Simulation summary

(O2)_i in amorphous In–Ga–Zn–O (In:Ga:Zn = 4:2:3), at a site beside a void where it rests at charge 0 as a triplet O2 molecule, with O bonded to Zn at 2.35 Å, and O bonded to Zn at 2.41 Å | r²SCAN (remark: a learned potential made the glass; not checked against measurements, and a related check on crystals missed; one site in one model; in a larger cell the conduction band may take its electrons) | effective U parameter (correlation energy): 0.60 eV
amorphous HfO2 with 6.7×10¹⁴ OH/cm², reaction O-H* + Hf(NMe2)4 → O-Hf(NMe2)3* + HNMe2 (Hf(NMe2)4 = tetrakis(dimethylamido)hafnium) at a full inhibitor layer of methanethiol (bound by MeSH + OH* → CH3S* + H2O; 3.3 per nm²), 1.19 nm² cell | optB88-vdW//r2SCAN+rVV10 (remark: not checked against measurements; from a constrained structure, not a true saddle; one patch of a glass that a learned potential made) | energy of the transition state with respect to the separated reactants: -1.48 eV | shift of the transition-state energy by the inhibitor, inhibited less uninhibited surface, each at its best site: 0.53 eV